Computed values

CH3C(C)CHC adsorbed on Ru(0001) precovered with 11.8 O per nm², 1.02 nm² cell by rev-vdW-DF2 -> smallest bond length between C of the adsorbate and Ru of the surface 2.00 Å, r_max(C–C), adsorbate-internal bonds 1.49 Å, longest C–H bond in the adsorbed species 1.10 Å
CF3 on the bare RuAl(110) surface, coverage 1.00 per nm², intact by rev-vdW-DF2 (remark: at best metastable, as a reacted form is lower in r2SCAN+rVV10) -> shortest C_ads–Ru_surf bond distance 2.10 Å